First-principles data

crystal; case; method; remark; out-of-plane IR intensity per cell [km/mol]
OH-terminated amorphous SiO₂ (4.1 OH nm⁻²); "band of the Si-O stretch of OH bonded to Si (mixed with the bend of OH bonded to Si; motion of the slab's own bonds; the higher in wavenumber of 2 such; one mode per cell) at the reacting site before the step O-H* + SiMe2(NMe2)2 → O-SiMe(NMe2)2* + CH4, cell covering 1.5 square nanometres"; GGA-PBEsol; "not checked against measurements; one small patch, and a learned potential made the glass"; 0.0
Si(100)-(2×1)-H phase with all dimers doubly occupied as H–Si–Si–H; band of the umbrella of CH3 bonded to N (one mode per cell) at the reacting site after the step Si-H* + Hf(NEtMe)4 → Si-NEtMe* + HfH(NEtMe)3, cell covering 1.2 square nanometres; rev-vdW-DF2; "not checked against measurements; the product may have lower forms"; 0.5
Mo(110), with half a layer of O in threefold hollows (2×1); band of the torsion of CH3 bonded to N (one mode per cell) at the reacting site after the step SiMe3(NMe2) → SiMe3* + NMe2*, 1.1 nm² cell; GGA-PBEsol; "not checked against measurements; the product may have lower forms"; 0.3